Computed values

| formula | symmetry | case | method | remark | result |
|---|---|---|---|---|---|
| CsCl-type InRh | - | - | PBEsol+DMFT | - | highest long-lived on-site d-electron moment in the paramagnetic (PM) phase 0.084 μB; largest equal-time local magnetic moment of any d shell 1.143 μB |
| Al2CoCu | #225 | - | PBEsol+DMFT | - | highest long-lived on-site d-electron moment in the paramagnetic (PM) phase 0.250 μB; largest equal-time local magnetic moment of any d shell 1.316 μB; quasiparticle mass renormalisation 1.362 |
| Fe2O5Zr | #63 | neutral Fe vacancy (V_Fe), 48-site supercell | PBEsol+DMFT | - | highest long-lived on-site d-electron moment in the paramagnetic (PM) phase 4.719 μB; largest equal-time local magnetic moment of any d shell 4.745 μB |
| Ba2FeO6Ru | #225 | substitutional Ir on the Fe site (Ir_Fe), site fraction 1/4 | PBEsol+DMFT | not the ground state | highest long-lived on-site d-electron moment in the paramagnetic (PM) phase 4.579 μB; largest equal-time local magnetic moment of any d shell 4.621 μB |